Simulation summary

- LaIrP (I41md): r2SCAN meta-GGA a-axis plasma energy 3.3 eV, Drude plasma energy ħω_p in the c direction 2.9 eV